Calculated properties

1. P63/mmc TlInS2(0001) on Fd-3m Si(100), fit 2: r²SCAN+rVV10 with HSE06 band edges valence-band edge of TlInS₂ above that of Si -0.0993 eV, conduction-band edge of TlInS₂ above that of Si -0.432 eV
2. chalcopyrite Ga₀.₅Al₀.₅As (No. 122): derived from HSE06 and from an estimate of the branch point (r²SCAN+rVV10) shifted CNL position E_CNL − EV 0.696 eV
3. cubic LaSb(100) on a rhombohedral MoS₂(0001) substrate: r²SCAN+rVV10 with HSE06 band edges (remark: this method failed a lab check: a barrier's change between two metals on one substrate) Schottky barrier to the conduction band 0.297 eV, Schottky barrier to the valence band 1.11 eV
4. monoclinic ZrO₂(110) on a trigonal Te(10-10) substrate: r²SCAN+rVV10 interfacial work of separation 0.465 J/m², minimum interfacial distance 2.23 Å, interfacial dipole shift -0.322 eV